First-principles data

Task: estimate the r2SCAN+rVV10 result for the etch step (*N)2(*NH)Si(NH2) + HF(g) + H2O(g) → (*N)2(*NH)SiF + H2O(g) + NH3(g) (HF replacing NH2, with H2O as the proton's relay) on amorphous Si3N4 substrate covered with NH2 at 4.3 per nm² and NH at 4.3 per nm² (at the Si that starts bonded to N at 1.71, N at 1.71, N at 1.81 and N at 1.85 Å, whose 1.71 Å bond breaks, 1.16 nm² cell) (remark: its edge-sharing tetrahedra may be unusually reactive; one patch of a glass that a learned potential made; one site of one small amorphous model; the surface is metastable, as it has a lower form).
Answer: ZPE correction to the reaction energy (separated reactants → separated products) 0.03 eV

Task: estimate the r2SCAN+rVV10 result for the etch step (*Ge)GeF3 + Br(g) → *Ge• + GeBrF3(g) (Br• breaking the last Ge-Ge back bond; once the site has reacted with 2 F2) on F-terminated Ge(110) with one F per top-layer Ge atom (1.36 nm² cell) (remark: other bonds change too; without the halogen atom's spin-orbit coupling).
Answer: ZPE correction to the reaction energy (separated reactants → separated products) -0.01 eV

Task: estimate the r2SCAN+rVV10 result for the ligand transfer F* + In(CH3)3 → CH3* + InF(CH3)2, which hands CH3 to a top Sc atom (originally bonded to 5 F) on 5-fold site on the ScF3(100) surface (1.62 nm² cell) (remark: the product has a lower form).
Answer: ZPE correction to the reaction energy (separated reactants → separated products) -0.04 eV

Q: What does r2SCAN+rVV10 give for the reaction Mg(C5H5)2(g) → MgC5H5* + C5H5* (dissociative adsorption; MgC5H5 goes to the N atom and C5H5 to the Ga atom) at two top atoms that face each other across a trough (bare Ga and bare N) on adsorbate-free GaN(10-10) (1.32 nm² cell)?
A: The zero-point correction to ΔE_rxn, from the separated reactants to the product is -0.01 eV.

Q: What does r2SCAN+rVV10 give for the etch step *NH + HCl(g) → Cl (held as an anion, near the surface but with no covalent bond to it) + *NH-H (HCl splitting its H-Cl bond) on OH/H-terminated AlN(10-10) (one OH per surface Al, one H per surface N) (0.93 nm² cell) (remark: other bonds change too; the surface is metastable, as it has a lower form)?
A: The zero-point vibrational energy (ZPVE) contribution to the reaction energy from isolated reactants to product is 0.11 eV.

Q: What does r2SCAN+rVV10 give for the etch step Br2(g) → 2 Br (each on 1 Cu), with the surface's Cu-Cu formed, and Cu-Cu and Cu-Cu parted (Br2 breaking its Br-Br bond) on adsorbate-free Cu2O(111) (1.24 nm² cell) (remark: the surface is metastable, as it has a lower form)?
A: The zero-point vibrational energy (ZPVE) contribution to the reaction energy from isolated reactants to product is 0.03 eV.

Q: What does r2SCAN+rVV10 give for the ligand transfer F* + AlCl(CH3)2 → Cl* + AlF(CH3)2, which hands Cl to a top Zr atom (originally bonded to 5 F and 3 O; already with 1 Cl in place of as many F) on fluorine-terminated m-ZrO2(-111) with a F surface density of 18.0 nm⁻² (1.33 nm² cell) (remark: the ligand ends on another atom; the starting surface has a lower form; the surface is metastable, as it has a lower form)?
A: The ZPE correction to the reaction energy (separated reactants → separated products) is -0.01 eV.

Task: estimate the r2SCAN+rVV10 result for the reaction In-O + HCl → In-Cl + H-O of one molecule with one In-O bond in In2O3 glass (at one 2.02 Å bond picked for a low product, with the attacked In bonded to 5 O, and the leaving O to 3 In at angles of 91° and 119° to the bond) (remark: a learned potential made the glass; other bonds change too; the molecule falls apart with no barrier; the attacked bond doesn't fully break).
Answer: ΔE_ZPE for the reaction (starting from the free gas and the empty glass) 0.17 eV